DFT results

We ran r2SCAN on Sc2TeSe (R-3m) and found that its cell volume per atom is 22.9 Å^3/atom.
When Ni8Rh6Zn (P-1) is calculated with r2SCAN, the saturation magnetization is 0.72 T and the spin polarisation at the Fermi level is -49 %.
When La₂Pd₄InSn₃ (P-4m2) is calculated with r2SCAN, the CIELAB lightness is 77, the CIE a* is -2, the b* coordinate in CIELAB colour space is 21 and the C* is 21.
We ran r2SCAN on Mg₂RhGe (P6₃/mmc) and found that its interband part of Im ε(ω) at a photon energy of 3 eV is 8.8 and its interband part of Im ε(ω) at a photon energy of 5 eV is 7.5.